First-principles data

[PW91] ZrTiSiGe (Pm, monoclinic), (1+1) SL: DOS within ~0.4 eV of E_F = 0.391 states/eV per atom
[PBEsol] FePdNi2 (P4/mmm, tetragonal): DOS within ~0.4 eV of E_F = 0.903 states/eV per atom, spin polarisation near the Fermi level = -60.67 %, largest on-site spin moment = 2.959 Bohr magnetons